DFT results

According to DFT (PBEsol), the band of the antisymmetric Ge-H stretch of GeH2 bonded to two Ge (one mode per cell) at the reacting site after the step Ge2H6(g) → Ge2H5* + H* (at the two atoms of one dimer (bare Si and bare Ge)) on H/Si(001)-(2×1) (fully covered apart from the reacting sites) (cell area 2.4 nm²) (remark: not checked against measurements; the product may have lower forms) has an infrared intensity (per cell, field normal to the surface) of 7.9 km/mol. At the DFT (PBEsol) level, the band of the wag of SH2 bonded to Zn (the lower in wavenumber of 2 such; 2 modes per cell) at the reacting site before the step S-H* + SiMe3(NMe2) → S-SiMe3* + HNMe2 on cubic (zinc-blende) ZnS(110) with H2S adsorbed two-thirds molecularly and one-third dissociatively as SH and H, at one molecule per surface Zn site (cell area 1.2 nm²) (remark: not checked against measurements) shows an infrared intensity (per cell, field normal to the surface) of 1.1 km/mol. According to r²SCAN+rVV10, the band of the torsion of CH3 bonded to Si (mixed with the torsion of CH3 bonded to N; one mode per cell) at the reacting site after the step SiMe3* → SiMe2* + Me* (earlier: SiMe3(NMe2) dissociates at its bond to NMe2) on clean (0001) surface of ruthenium (cell area 1.0 nm²) (remark: not checked against measurements; the product may have lower forms) has an infrared intensity (per cell, field normal to the surface) of 0.2 km/mol. According to DFT (PBEsol), the band of the antisymmetric Hf-O stretch of OH bonded to two Hf (the higher in wavenumber of 2 such; one mode per cell) at the reacting site after the step O-HfCl3* + H2O → O-HfCl2(OH)* + HCl (earlier: HfCl4 binds at O-H and loses Cl as HCl) on amorphous HfO2 with a surface OH density of 6.7 nm⁻² (cell area 1.2 nm²) (remark: not checked against measurements; one small patch, and a learned potential made the glass; the product may have lower forms; less sure, as it couples to atoms that were held) has an infrared intensity (per cell, field normal to the surface) of 4.7 km/mol. According to DFT (PBEsol), the band of the O-H stretch of hydrogen-bonded OH bonded to Si (the higher in wavenumber of 2 such; one mode per cell) at the reacting site before the step O-H* + SiMe3(NEt2) → O-SiMe2(NEt2)* + CH4 on amorphous SiO2 with a surface OH density of 4.1 nm⁻² (cell area 1.5 nm²) (remark: not checked against measurements; one small patch, and a learned potential made the glass) has an infrared intensity (per cell, field normal to the surface) of 12 km/mol. At the r²SCAN+rVV10 level, the band of the bend of CH bonded to two C and Co (mixed with the C-C stretch of CH bonded to two C and Co; the highest in wavenumber of 6 such; 2 modes per cell) at the reacting site after the step CoCp(CO)2 → Co(C5H5)(CO)* + CO* on clean (111) surface of iridium (cell area 1.0 nm²) (remark: not checked against measurements; the product may have lower forms) shows an infrared intensity (per cell, field normal to the surface) of 0.4 km/mol. At the rev-vdW-DF2 level, the band of the bend of OH bonded to Ga (the lower in wavenumber of 2 such; one mode per cell) at the reacting site before the step O-H* + MoO2Cl2 → O-MoO2Cl* + HCl on amorphous InGaZnO4 with a surface OH density of 6.9 nm⁻² (cell area 1.2 nm²) (remark: not checked against measurements; one small patch, and a learned potential made the glass) shows an infrared intensity (per cell, field normal to the surface) of 6.5 km/mol. According to DFT (PBEsol), the band of the antisymmetric N-H stretch of weakly hydrogen-bonded NH2 bonded to Hf and Si (the higher in wavenumber of 2 such; one mode per cell) at the reacting site before the step N-HfCl(NH2)2* + NH3 → N-Hf(NH2)3* + HCl (earlier: HfCl4 binds at N-H and loses Cl as HCl, then NH3 replaces the grafted group's Cl with NH2, releasing HCl (twice)) on β-Si3N4(0001) with 6.0 NH2 and 6.0 NH per nm² (1.5 nm² cell) (remark: not checked against measurements; rough, from few k-points) has an infrared intensity (per cell, summed over both in-plane directions) of 100 km/mol. According to r²SCAN+rVV10, the band of the torsion of CH3 bonded to two Mo and Pt (mixed with the symmetric Mo-C stretch of CH3 bonded to two Mo and Pt; one mode per cell) at the reacting site after the step Pt(MeCp)Me3 → Pt(MeCp)Me2* + Me* on clean (110) surface of molybdenum (cell area 1.1 nm²) (remark: not checked against measurements; other bonds also changed, which the equation doesn't show; the product may have lower forms) has an infrared intensity (per cell, field normal to the surface) of 0.1 km/mol.